Calculated properties

1. In2Ti3O7 (P21/m), (100) surface: r²SCAN+rVV10 specific surface energy 0.25 J m-2
2. K3TbBr6 (P21/c): r²SCAN+rVV10 V/N 34.6 Å³ per atom
3. AuGeAsTe (R3m): r²SCAN+rVV10 formation energy from the elements 0.09 eV atom⁻¹
4. Mg3Mn2(CN2)5 (C2/m, monoclinic): r²SCAN+rVV10 formation energy from the elements -0.61 eV atom⁻¹
5. Ti5TcO12(100) surface (P-421m, tetragonal): r²SCAN specific surface energy 1.06 J m-2
6. CaTaO3 (Pnma), (110) surface: r²SCAN (remark: perhaps lowered by a distortion) specific surface energy 1.08 J m-2
7. Zn2Be2SeS3 (P21): r²SCAN+rVV10 incompressibility 85 GPa
8. normal spinel Fe2TiO4: HSE net spin moment 0.00 Bohr magnetons per atom [measured: saturation moment per atom 0.0514 μB (spinel)]